First-principles data

HSE06-D3(BJ)//r2SCAN+rVV10 gives the reaction I* + H* → HI(g) (recombinative desorption) at two bonded surface atoms (Ge-I and Ge-H) on Ge(110) surface with its remaining dangling bonds terminated by H (1.36 nm² cell) (remark: r2SCAN+rVV10 missed its lab check on barriers) an activation energy barrier (E_a) of 2.02 eV, a reverse barrier height with respect to the products in their adsorbed state of 0.02 eV and an overall energy barrier including desorption (largest rise from any state to a later one) of 2.52 eV. r2SCAN+rVV10 on rev-vdW-DF2 geometries gives an ordered monolayer of the thiol C10H5F17S (R-SH → RS* + ½ H2, R = 1H,1H,2H,2H-perfluorodecyl) on clean Re(0001) (remark: not checked against measurements; a small difference, which magnifies errors) a differential reaction energy per molecule from 2.54 to 3.05 molecules/nm² (negative = favorable) of -4.5 eV and a differential reaction energy per molecule from 3.05 to 3.81 molecules/nm² (negative = favorable) of -2.6 eV. rev-vdW-DF2 predicts that the reaction Al(N(CH3)2)Cl* → AlCl* + N(CH3)2* on Al/Cu-terminated η2-CuAl(001) (axes b < c < a) (remark: this method puts whole depositions too far uphill) has a reaction energy for separately adsorbed reactants and products of 0.59 eV. r2SCAN ΔSCF on r2SCAN+rVV10 geometries gives a Si atom (bonded to 3 H and Si) of intact adsorbed Si2H6 on clean monoclinic HfO2(-111) slab (coverage 0.76 per nm²) (remark: not checked against measurements; at best metastable, as a reacted form is lower) a Si 2p3/2 core-level shift (CLS) from the line of Si with bonds to 3 H and to Si in gas-phase Si2H6 of -1.71 eV, an initial-state contribution to the Si 2p3/2 core-level shift relative to Si bonded to 3 H and Si in gas-phase Si2H6 of -0.20 eV and a core-hole screening contribution to the Si 2p3/2 binding energy shift with respect to Si bound to 3 H and another Si in gaseous Si2H6 of -1.51 eV. ωB97X-D3(BJ) gives the product complex of the gas-phase ligand exchange Cu(iPr-amd) + Al(C2H5)3 → Cu(C2H5) + Al(iPr-amd)(C2H5)2 (singlet; iPr-amd: N,N'-diisopropylacetamidinate) an Al–N distance (bond formed in the reaction) of 1.92 Å and a Mayer bond index of the Al-N bond that the reaction creates of 1.39. DD-r2SCAN + one-dimensional multiphonon theory with HSE06 coupling gives an interstitial N atom in HfZrO4 [Pc] (net spin 1 μB at charge +4 and 0 μB at charge +3, in a metastable form at charge +3) (remark: one charge is never the lowest (negative U); an unsure charge correction; the host also self-traps holes; from an extrapolated curve; the repulsion is overstated; such values missed their lab check badly, and real capture can be far faster) a σ_p(T = 300 K) for direct multiphonon capture of a hole at a defect of charge +3 of 4.1e-22 cm². PBEsol on r2SCAN geometries predicts that Y on Nb's site in NbB2 [P6/mmm] (remark: not checked against measurements) has a solution energy of Y relative to bulk Y and bulk Nb of 0.25 eV. r2SCAN+rVV10//rev-vdW-DF2 gives the reaction Hf(N(CH3)2)2(NH3)(Cp)* → Hf(N(CH3)2)(NH3)(Cp)* + N(CH3)2* on Hf/N-terminated HfN(100) (remark: the same calculation in rev-vdW-DF2 missed its lab check; the barrier may be too low, as DFT didn't follow the whole path) an intrinsic activation energy of the surface step, from the adsorbed reactant of 0.89 eV. r2SCAN+rVV10 gives a short-circuited capacitor of tetragonal P4mm PbTiO3(001) with O-terminated IrO2(110) electrodes (11 cation planes thick, ending in PbO, rutile IrO2 strained to fit the film, single domain, planes counted from the interface that the polarization points away from) (remark: not checked against measurements; an electrode reconstructed; an interface reacted) a local cation–anion polar displacement normal to the interface at cation plane 7 of 0.43 Å, a local cation–anion polar displacement normal to the interface at cation plane 8 of 0.32 Å, a local cation–anion polar displacement normal to the interface at cation plane 9 of 0.43 Å, a local cation–anion polar displacement normal to the interface at cation plane 10 of 0.31 Å and a local cation–anion polar displacement normal to the interface at cation plane 11 of 0.62 Å. r2SCAN on HSE06 geometries predicts that a complex of a Cl substitutional on O and a Ca substitutional on Ga in monoclinic Ga2O3 (charge +1, spin 1/2, on the O site with 3 Ga at a mean 1.91 Å and the Ga site with 6 O at a mean 2.00 Å, about C1 symmetry, nucleus: O with 3 Ga at 1.83 to 1.95 Å, 2.97 Å from the atom with the most spin) has a ¹⁷O nuclear quadrupole coupling e²Qq/h of 4.13 MHz and a Voronoi spin population of the atom of 0.049 electrons. rev-vdW-DF2 predicts that the reaction of adsorbed ZrCl4 with adsorbed AlI2 to adsorbed AlClI2 and adsorbed ZrCl3 on Al-terminated D0₂₃-ZrAl3(110) (remark: close to its periodic image, so may depend on the cell's size) has a d(Zr–Cl) at the transition state for the bond being cleaved of 3.46 Å, a Cl-Al bond length in the transition state (forming bond) of 3.22 Å, a magnitude of the imaginary frequency at the transition state in the rigid-slab approximation of 89 cm⁻¹, a net adsorbate charge at the transition state from Bader analysis of -1.92 e and a ZPVE correction to the forward barrier height of -0.02 eV. DD-RSH-CAM predicts that an Ag substitutional on Y in YAG (Y3Al5O12) [Ia-3d] has a nearest-neighbour distance d_NN of Ag (neighbour: O), charge -1 of 2.18 Å, an Ag off-site displacement, q = -1 of 0.18 Å, a nearest-neighbour distance d_NN of Ag (neighbour: O), charge -2 of 2.45 Å and an Ag off-site displacement, q = -2 of 0.00 Å. rev-vdW-DF2 gives the Rh(111) surface step N2O(a) → N2(a) + O(a) (1.9 MeCp/nm² preadsorbed) (1.57 nm² cell) (remark: this method missed its lab check on clean surfaces' barriers) an intrinsic activation energy of the surface step, from the adsorbed reactant of 0.11 eV, an activation energy of the reverse reaction from the separately adsorbed products of 2.41 eV and an energy of the activated complex relative to the reactant in the gas phase of -0.72 eV. r2SCAN on HSE06 geometries gives Hg on Ga's site in zinc-blende GaP [F-43m] (charge 0, spin 1/2, about Cs symmetry, nucleus: P with 4 Ga at 2.36 to 2.37 Å, 3.76 Å from the atom with the most spin, mean of 2 alike) (remark: probably depends on the cell's size; sensitive to the k-mesh) a Voronoi spin population of the atom of 0.038 electrons. r2SCAN predicts that N on O's site near the interface of amorphous SiO2 on amorphous InGaZnO4 (0.8 Å into the amorphous InGaZnO4 from interface 1, at a site bonded to 1 Ga + 1 In + 1 Si) (remark: one site in one model; a metastable level in HSE06; the glass itself may hold the carrier; includes a wider rearrangement of the stack; not converged with the cell's size; the same calculation in HSE06 missed its lab check) has a defect level (+2/+1) above E_V of a-InGaZnO4 of 1.02 eV. RPBE//rev-vdW-DF2 gives C2 adsorbed on Ru/Si-terminated CsCl-type RuSi(110) precovered with 12.3 Si per nm² (0.97 nm² cell) (remark: the same calculation in rev-vdW-DF2 missed its lab check on clean surfaces; the surface itself rearranges) a formation energy w.r.t. CH4(g) + H2(g) of 4.42 eV and a coverage-induced change in adsorption energy from the clean surface (positive if weaker) of -0.50 eV.